First-principles data

Formula  Symmetry  System  expt.  Theory  Remark  Result
AgSbSe₃  C2/m  -  -  DFT (PBEsol)  -  elastic Debye temperature θ_D 146.9 K
LaLuSc2Se6  P3m1  neutral La-on-Sc antisite (site 2 of 2), 30-atom cell  -  HSE06 hybrid DFT  -  calculated largest eigenvalue gap in the neighborhood of the Fermi level 1.603 eV; calculated occupied-unoccupied gap 1.603 eV
YFeIn₅ intermetallic  P4/mmm  -  -  HSE06 hybrid DFT  -  DOS within ~0.4 eV of E_F 0.305 states/eV per atom; largest local spin magnetic moment μ_spin 2.934 μ_B
CsAuS (cesium gold sulfide)  Cmcm  P_S, 1/8 substitution  -  DFT (PBEsol)  doubtful  calculated largest eigenvalue gap in the neighborhood of the Fermi level 1.153 eV
Zr₂GaN (zirconium gallium nitride)  R3m  (112̄0) facet, slab thickness = 6.4 Å  -  DFT (PBEsol)  -  γ_surf 1.91 J/m^2
TiMo₃ intermetallic  Fm3̄m  (110) facet, slab thickness = 4.4 Å  -  EAM (force field)  -  γ_surf 1.93 J/m^2
Hf5Ti2C7  P-1  neutral Ti-on-Hf antisite (site 1 of 3), 42-atom cell, from the pure elements  -  PET-MAD-S 1.6 (machine-learned potential)  -  formation energy 0.27 eV
AuAg₄ intermetallic  I4/mmm  (110) facet, slab thickness = 6.1 Å  -  HSE06 hybrid DFT  -  E_vac − E_F 4.29 eV
HfTi₃Ni₃Si₅ (hafnium titanium nickel silicide)  Pm  -  -  DFT (PBEsol)  -  DOS within ~0.4 eV of E_F 0.671 states/eV per atom
Hf₃Rh₂CuGaAl₂  Cm  Ge_Al, 1/6 substitution  -  DFT (PBEsol)  doubtful: the average over energy may be far from the value at the Fermi level itself, and can even change the other way  DOS within ~0.4 eV of E_F 0.364 states/eV per atom
Rb₂KRhCl₆ (rubidium potassium rhodium chloride)  P3̄m1  -  -  PET-OMat-S+D3(BJ) (machine-learned potential)  without LO-TO splitting  highest optical phonon frequency at Γ 303 1/cm
LuAlH5F  I4mm  -  -  r2SCAN meta-GGA  -  E_f -0.83 eV/atom
HfPt₃S₃Se₅  Cm  Va_S[0] (site 3 of 3), 24-atom cell, chemical potentials of the pure elements  -  PET-OMat-S (machine-learned potential)  doubtful: it includes the strain energy of another functional's geometry  formation energy 1.49 eV
Ti₂TaMn intermetallic  P4/mmm  (110) facet, slab thickness = 16.8 Å  -  r2SCAN meta-GGA  -  DOS within ~0.2 eV of E_F 0.897 states/eV per atom
MoPd₃ intermetallic  R3̄m  (112̄0) facet, slab thickness = 11.0 Å  -  r2SCAN meta-GGA  -  E_vac − E_F 4.48 eV
TlTaSe₃ (thallium tantalum selenide)  Pnma  (010) facet, slab thickness = 5.4 Å  -  r2SCAN meta-GGA  -  valence band maximum below the vacuum level 6.08 eV
Ti₃VC₃ (titanium vanadium carbide)  Cmcm  -  -  BEEF-vdW  -  DOS within ~0.4 eV of E_F 0.467 states/eV per atom
Na₂BaSiSe₄  I4̄2m  -  -  PET-OMat-S+D3(BJ) (machine-learned potential)  without LO-TO splitting  highest optical phonon frequency at Γ 401 1/cm
TiAu₂ intermetallic  I4/mmm  -  -  HISS  -  net magnetization 0.34 μB per atom
BaIrAlO₆ (barium iridium aluminum oxide)  P312  (112̄0) facet, slab thickness = 10.1 Å  -  HSEsol  -  calculated bandgap energy 1.08 eV
Ag3PSe4  Pmn21  Ru substituting for P, 1 in 4  -  r2SCAN meta-GGA  -  substitution energy 0.92 eV
Mn₃Al₂B₂ (manganese aluminum boride)  Cmmm  -  -  DFT (PBEsol)  doubtful  net magnetization 0.15 μB per atom
La₂RhAgBi₄ intermetallic  P4̄m2  Va_Bi[0] (site 1 of 3), 32-atom cell, chemical potentials of the pure elements  -  vdW-DF-cx  doubtful: it includes the strain energy of another functional's geometry  formation energy 1.45 eV
GdNiSb  F-43m  Co substituting for Ni, 1 in 8  -  DFT (PBEsol)  -  substitution energy 0.90 eV
LaPdGa₂Si (lanthanum palladium gallium silicide)  Imm2  -  -  r2SCAN meta-GGA  -  volume per atom 19.0 Å³/atom
Au₇Cd₂Ga₂ intermetallic  C2/m  -  -  SevenNet-0 (machine-learned potential)  -  volume per atom 19.5 Å³/atom
ordered Sr₀.₅Ca₀.₅Bi₃  P4/mmm  Y_Sr, 1/4 substitution  -  r2SCAN meta-GGA  -  unit-cell edge length a 4.955 angstrom; cell length c 10.20 angstrom; average bond length at the dopant site (12 nearest neighbors) 3.478 angstrom; volume change per atom -0.586 %
LaAsP  P2₁/c  Ge_As, 25% Ge-doped  -  r2SCAN meta-GGA  -  unit-cell edge length a 4.129 angstrom; b-axis length 6.775 angstrom; cell length c 10.79 angstrom; average bond length at the dopant site (2 nearest neighbors) 2.495 angstrom; volume change per atom -0.776 %
Sr₄Zn₃Si (strontium zinc silicide)  Pmm2  Hᵢ[0], 32-atom cell, chemical potentials of the pure elements  -  HSE06 hybrid DFT  doubtful: it includes the strain energy of another functional's geometry  formation energy -0.55 eV
La3TaO7  P-1  Cl substituting for O (site 6 of 7), 1 in 28  undoped La3TaO7 (orthorhombic weberite, Cmcm): band gap = 4.6 eV  HSE06 hybrid DFT  -  calculated largest eigenvalue gap in the neighborhood of the Fermi level 3.765 eV; calculated occupied-unoccupied gap 1.592 eV; cell spin magnetic moment 1 μ_B; largest local spin magnetic moment μ_spin 0.345 μ_B
BaCaSn2O6  Pmn21  neutral Ca-on-Ba antisite, 40-atom cell  -  optB88-vdW  -  calculated largest eigenvalue gap in the neighborhood of the Fermi level 1.683 eV; calculated occupied-unoccupied gap 1.683 eV
Ru₃RhAl₄ intermetallic  I4/mmm  (100) facet, slab thickness = 4.2 Å  -  DFT-LDA  -  DOS within ~0.2 eV of E_F 1.259 states/eV per atom